First-principles data

With r2SCAN, we obtain for the hydrogen interstitial neighboring nitrogen replacing oxygen (H_i–N_O) in hexagonal GeO2 (charge +1, C1 symmetry, atom: the defect's N, with 1 H and 2 Ge as neighbours) a single-atom (Einstein) wavenumber (stiffest axis, with all other atoms held) of 943 cm-1, a single-atom (Einstein) wavenumber (middle axis, with all other atoms held) of 733 cm-1 and a single-atom (Einstein) wavenumber (softest axis, with all other atoms held) of 372 cm-1.